First-principles data

vdW-DF3-opt2 run on Ga4S4TeSe in Imm2 finished: calculated VBM–CBM gap = 1.99 eV
r2SCAN+rVV10 run on Ti2Cr2C3N in R-3m finished: D(E) averaged from about 0.4 eV below to about 0.4 eV above EF = 0.515 states/eV per atom
MN12-SX run on InGa5Al2As8 in R3m finished: calculated widest gap in the density of states around EF = 0.881 eV, calculated energy gap between occupied and unoccupied states = 0.881 eV
vdW-DF3-opt1 run on Hf3Zr3FeSn2 in P-62m (remark: doubtful: it includes the strain energy of another functional's geometry) finished: formation energy referenced to the P-62m phases of Zr6FeSn2 and Hf6FeSn2 = 34.11 meV per atom
EV93 run on SrScP, (100)-oriented film, about 10 Å thick, orientation given in the ordered crystal's axes, with tin in place of the outermost scandium finished: WF = 2.83 eV
HSE12s run on FeNi2W in P4/mmm finished: D(E) averaged from about 0.4 eV below to about 0.4 eV above EF = 0.562 states/eV per atom
r2SCAN meta-GGA run on Sn2Si5 in C2/m finished: calculated VBM–CBM gap = 0.29 eV
HSE06 hybrid DFT run on Ga6P4AsSb in Pm, neutral P vacancy (site 2 of 4), simulation box of 24 atoms finished: calculated energy gap between occupied and unoccupied states = 0.000 eV
HSE06 hybrid DFT run on (010)-oriented FePt3Ni4 surface in Immm, t_film = 7.5 Å finished: net magnetization = 1.05 Bohr magnetons per atom
GGA-PBEsol run on Au2Zn2Al in Cmc21 finished: a-axis lattice constant = 4.376 Å, lattice parameter b = 13.67 Å, unit-cell parameter c = 5.280 Å, density = 11.60 g/cm³, average distance from each atom to its closest neighbor = 2.613 Å, minimum atomic pair distance r_min = 2.581 Å
r2SCAN+SOC run on Ga2NP in Cm, substitutional Si impurity at the Ga site (site 1 of 6), 1 out of 12 (remark: doubtful: it includes the strain energy of another functional's geometry) finished: substitutional energy = 0.71 eV
r2SCAN meta-GGA run on Ag7In3 in C2/m finished: avg. distance from In to its 12 NNs = 2.984 Å
HSE06 hybrid DFT run on Ga2Al5P4As3 in R3m, neutral Al vacancy (site 1 of 5), 42-atom cell finished: calculated widest gap in the density of states around EF = 0.986 eV, calculated energy gap between occupied and unoccupied states = 0.071 eV, net spin magnetization integrated over the cell = 3 μ_B, largest single-site spin moment (m_max) = 0.416 μ_B
HSE06 hybrid DFT run on ordered Ge0.8Si0.2 in I41/amd, neutral Si vacancy, simulation box of 50 atoms finished: largest single-site spin moment (m_max) = 0.117 μ_B
MEAM (force field) run on Pt3Ni4 in R-3m (remark: without LO-TO splitting) finished: highest optical phonon frequency at Γ = 298 cm^-1
PBEsol+D3(BJ) run on (11-20)-oriented InAlO3 surface in R3c, t_film = 10.3 Å (remark: doubtful: it includes the strain energy of another functional's geometry) finished: specific surface energy = 1.98 J/m2
EAM (force field) run on TiPd4 in I4/m, (110) surface, 13.1 Å film finished: specific surface energy = 1.75 J/m2
MGGAC run on TiMo3Se8 in P-6m2, neutral H at an interstitial site, simulation box of 36 atoms finished: D(E) averaged from about 0.4 eV below to about 0.4 eV above EF = 0.197 states/eV per atom
HISS run on (10-10)-oriented Rb2LiCrI6 surface in P-3m1, t_film = 20.5 Å finished: largest single-site spin moment (m_max) = 3.336 μ_B
r2SCAN meta-GGA run on Na2Ti6O13 in C2/m, neutral O vacancy (site 1 of 7), 42-atom cell finished: calculated widest gap in the density of states around EF = 3.047 eV, calculated energy gap between occupied and unoccupied states = 0.229 eV; vs experiment: undoped Na2Ti6O13 (C2/m): band gap 3.5 eV (powder)
r2SCAN meta-GGA run on ordered TiTa0.5Nb0.5Co6 in P4/mmm, neutral Co vacancy (next to 8 Co, 2 Ta and 2 Ti), 32-atom host supercell, chemical potentials taken from the elemental phases (remark: doubtful: the cells may be in different spin or electronic states, so their differences needn't come from the stated change) finished: formation energy E_f = 0.27 eV
HSE12s run on (110)-oriented Cs2LiFeCl6 surface in Fm-3m, t_film = 7.1 Å (remark: not the ground state) finished: ionisation energy = 7.89 eV
GGA-PBEsol run on ordered Hf0.5Ti0.5SSe, freestanding sheet (remark: doubtful) finished: conduction band minimum below the vacuum level = 5.50 eV
HSE06 hybrid DFT run on HfOsAs in P-62m (remark: doubtful: it includes the strain energy of another functional's geometry) finished: enthalpy of formation = -0.71 eV atom⁻¹